First-principles data

| formula | symmetry | system | method | remark | result |
|---|---|---|---|---|---|
| AgCuSn | I4/mmm | (100) facet, 6.2-Å-thick slab | PBEsol | doubtful: the cells may differ in a second way, such as a distortion that only some of them made, so their differences needn't come from the stated change | avg. NN distance r_NN 2.636 Å; film thickness (nucleus to nucleus) 4.136 Å; shortest interatomic distance 2.604 Å |
| MgZn2O3 | C2 | (100) facet, 4.8-Å-thick slab | PBEsol | - | avg. NN distance r_NN 1.894 Å; film thickness (nucleus to nucleus) 3.237 Å; shortest interatomic distance 1.848 Å |
| rock-salt lead selenide | Fm-3m | (110) facet, 19.8-Å-thick slab | PBE | - | avg. NN distance r_NN 2.984 Å; film thickness (nucleus to nucleus) 17.50 Å; shortest interatomic distance 2.905 Å |
| marshite (copper(I) iodide) | - | (110) facet, 14.7-Å-thick slab | PBEsol | - | avg. NN distance r_NN 2.553 Å; film thickness (nucleus to nucleus) 12.99 Å; shortest interatomic distance 2.520 Å |
| Hf3S2Se2Te2 | C2/m | sheet, 1 monolayer | PBE+D3(BJ) | - | avg. NN distance r_NN 2.632 Å; distance between the outermost atomic planes 3.882 Å; lattice parameter a 3.731 Å; unit cell dimension b 19.42 Å |
| alpha-titanium monoxide | - | (100) facet, 9.7-Å-thick slab | PBEsol | - | avg. NN distance r_NN 1.949 Å; film thickness (nucleus to nucleus) 8.527 Å; shortest interatomic distance 1.815 Å |
| NiAl | P213 | (001) surface, 9.3 Å film | PBE | - | avg. NN distance r_NN 2.410 Å; film thickness (nucleus to nucleus) 7.661 Å; shortest interatomic distance 2.371 Å |
| VW2Si6 | C2/m | (010) facet, 9.0-Å-thick slab | PBEsol | - | avg. NN distance r_NN 2.517 Å; film thickness (nucleus to nucleus) 6.863 Å; shortest interatomic distance 2.486 Å |
| HfNb2Zr3C3N3 | P31m | (10-10) facet, 9.5-Å-thick slab | PBE | - | avg. NN distance r_NN 2.160 Å; film thickness (nucleus to nucleus) 8.021 Å; shortest interatomic distance 2.021 Å |
| gallite (copper gallium sulfide) | - | (110) facet, 7.6-Å-thick slab | PBE | - | avg. NN distance r_NN 2.266 Å; film thickness (nucleus to nucleus) 6.366 Å; shortest interatomic distance 2.218 Å |
| WSSe | P-3m1 | sheet, 1 monolayer | r2SCAN+D3(BJ) | - | avg. NN distance r_NN 2.451 Å; distance between the outermost atomic planes 3.228 Å; lattice parameter a 3.236 Å |
| Ga2CO | P3m1 | (11-20) facet, 8.3-Å-thick slab | PBE | - | avg. NN distance r_NN 1.946 Å; film thickness (nucleus to nucleus) 7.023 Å; shortest interatomic distance 1.902 Å |